DFT results

Formula, Space group, System, Functional, Surface energy [J/m2]
W5Si3-type Cr5Si3, -, (211) surface, r²SCAN, 1.92
Sr4LiB3N6, No. 229, (100) surface, r²SCAN, 1.17
GdK3Br6, No. 5, (001) surface, r2SCAN+rVV10, 0.16
neodymium magnesium titanate, No. 14, (010) surface, r²SCAN, 1.37